Within DFT-PBEsol, polar orthorhombic (Pca21) HfO2 with Ba on 3.12% of the cation sites and compensating vacancies on 1.56% of the O sites ((111) film at -1% biaxial strain, one quasi-random Hf31BaO63 cell, single domain, axis 1 the long one and 3 along the polarization as counted from fluorite) (remark: not checked against measurements) is found to have a piezoelectric constant e33 of -1.56 C/m², a piezoelectric constant e31 of -1.36 C/m², a piezoelectric constant e32 of -1.62 C/m², a piezoelectric constant e15 of -0.19 C/m² and a piezoelectric constant e24 of 0.61 C/m².
Within DFT-r2SCAN, an O atom (of a hydroxyl; neighbours Zn at 1.93 Å (which has 4 O), In at 2.08 Å (6 O); H at 0.986 Å; 0.99 Å from the defect) at interstitial H (charge +1; as a hydroxyl; nearest metals Zn at 2.5 Å, In at 2.6 Å, Ga at 3.0 Å, In at 3.0 Å and In at 3.2 Å) in amorphous InGaZnO4 (remark: such values missed their lab check; a learned potential made the glass; includes a lasting rearrangement of the glass) is found to have a quadrupole coupling C_Q of ¹⁷O of 6.82 MHz and a field-gradient asymmetry η of 0.53.
Within rev-vdW-DF2//r2SCAN+rVV10, MoOCl4 adsorbed on a full inhibitor layer of (dimethylamino)trimethylsilane (bound by SiMe3(NMe2) → SiC5H14N* + ½ H2; 2.0 per nm²) on clean W(110) (supercell area of 1.48 nm²) (remark: not checked against measurements; the inhibitors move aside, over an unknown barrier) is found to have a molecular adsorption energy (negative if bound) of -4.04 eV.
cleavage of CHOH* into CH* and OH* on IrSi(011) terminated by Si (axis convention b < a < c) was studied in harmonic transition-state theory on optB88-vdW//rev-vdW-DF2 (remark: the same calculation in rev-vdW-DF2 missed its lab check on barriers), where its log10 of the forward rate constant in s⁻¹ (200 °C) equals 12.4, its log10 of the forward rate constant in s⁻¹ (300 °C) equals 12.4, its log10 of the forward rate constant in s⁻¹ (400 °C) equals 12.4 and its log10 of the backward rate constant in s⁻¹ (300 °C, per site at unit coverages) equals 5.0.
H interstitial near the nitrided SiO2/4H-SiC interface on the polar (0001) and (000-1) faces (1.0 Å into the amorphous SiO2 from interface 2, the C face, (000-1), of 4H-SiC against nitrided SiO2, bonded to 1 O at charge +1, bonded to 1 O at charge -1) was studied in HISS (remark: one site in one model; the H stays a proton, with its electrons on the stack's own atoms; the same calculation in HSE06 missed its lab check), where its effective correlation energy U (charge 0) equals 1.07 eV.
LiTaO3 (R3c) (LiNbO3-type crystal, [10-1-1] tensile test, cell otherwise free to relax) was studied in DFT-PBEsol (remark: not checked against measurements), where its engineering tensile strain at the peak stress equals 8.5 %.
Within r2SCAN+rVV10//rev-vdW-DF2, the reaction of adsorbed NH3 with adsorbed O to form adsorbed NH2 and adsorbed OH on the Al-terminated (100) facet of RuAl (remark: not checked against measurements) is found to have a reaction energy (each species adsorbed separately) of -0.44 eV.
Within HISS + transition-state theory with r2SCAN prefactors, vacant O site in amorphous In–Ga–Zn oxide (In:Ga:Zn = 10:1:1) (average over sites) (remark: a learned potential made the glass; not checked against measurements) is found to have a log10 of the lowest-barrier hop's rate per second (charge +2, the vacancy moves, at 100 °C) of 5.3, a log10 of the lowest-barrier hop's rate per second (charge +2, the vacancy moves, at 250 °C) of 7.5 and a log10 of the lowest-barrier hop's rate per second (charge +2, the vacancy moves, at 400 °C) of 8.8.
The reaction O-H* + MoOF4 → O-MoF4(OH)* on wurtzite-structure (B4) CoO(0001) with 5.7 bridging OH per nm², standing in for the native oxide of cobalt (A = 1.40 nm², P = 10 Pa) was studied in transition-state theory on HSE06-D3(BJ)//r2SCAN+rVV10 (remark: r2SCAN+rVV10 missed its lab check on sticking probabilities; a higher saddle may lie on the way; includes a rearrangement of the surface; its electronic state is in doubt; other bonds change too; the product can fall back, so it assumes a further step that takes 1 s; with estimated vibrations), where its log10 of the net rate per site in s⁻¹, ignoring competing reactions (150 °C) equals -16.1, its log10 of the net rate per site in s⁻¹, ignoring competing reactions (250 °C) equals -13.0, its log10 of the net rate per site in s⁻¹, ignoring competing reactions (350 °C) equals -10.8 and its log10 of the net rate per site in s⁻¹, ignoring competing reactions (450 °C) equals -9.2.
An O atom (bonded to 1 In and 2 Ga at 1.80 to 2.14 Å) in amorphous In-Ga-Zn-O (In:Ga:Zn = 1:4:1) (defect-free, melt-quenched sample 1) was studied in DFT-r2SCAN (remark: such values missed their lab check; a learned potential made the glass), where its quadrupole coupling C_Q of ¹⁷O equals 5.47 MHz and its field-gradient asymmetry η equals 0.69.
Si-Ge bond breaking by F⁻(aq) in SiGe modeled as a SiH(GeH3)(SiH3)-GeH3 cluster (3 additional explicit water molecules, 1 M etchant, associative mechanism) was studied in ωB97M-V/C-PCM//B3LYP-D4 (remark: this method missed its lab check), where its Gibbs energy of the reactant complex relative to the separated reactants (25 °C) equals 45.1 kJ/mol, its Gibbs energy of the first transition state relative to the separated reactants (Si-F forms, 25 °C) equals 47.7 kJ/mol, its Gibbs energy of the first intermediate relative to the separated reactants (adduct, 25 °C) equals 42.7 kJ/mol, its Gibbs energy of the second intermediate relative to the separated reactants (with the bond broken and a new group on the center, 25 °C) equals 68.5 kJ/mol, its Gibbs energy of the third transition state relative to the separated reactants (Si-O forms and H transfer, 25 °C) equals 85.6 kJ/mol and its Gibbs energy of the product complex relative to the separated reactants (25 °C) equals -14.5 kJ/mol.
The etch step (*Ge)2(*SiH)GeF + HF(g) + H2O(g) → (*Ge)2GeF2 + *SiH2 + H2O(g) (HF breaking the Ge-Si dimer bond, with H2O as the proton's relay) on Si0.5Ge0.5(100)-(2×1), with one H on each dimer atom (1.22 nm² cell) was studied in r2SCAN+rVV10 (remark: this method missed its lab check on barriers; one random arrangement of the alloy), where its activation barrier (from the adsorbed state) equals 1.48 eV, its transition-state energy (relative to the separated reactants) equals 0.48 eV and its reverse barrier (from the adsorbed products) equals 1.63 eV.